Calculated properties

DFT-PBEsol run on Y3Sc2In2N7 in I4/mmm (remark: doubtful: the cell is unstable against strain in DFT) finished: second-order elastic constant C11 = 342.4 GPa, second-order elastic constant C12 = 80.53 GPa, second-order elastic constant C13 = 105.6 GPa, second-order elastic constant C33 = 333.4 GPa, second-order elastic constant C44 = -31.14 GPa
MACE-MPA-0 (machine-learned potential) run on GaInHfY in F-43m (remark: doubtful: the cell is unstable against strain in DFT) finished: second-order elastic constant C11 = 49.46 GPa, second-order elastic constant C12 = 70.04 GPa, second-order elastic constant C44 = 18.28 GPa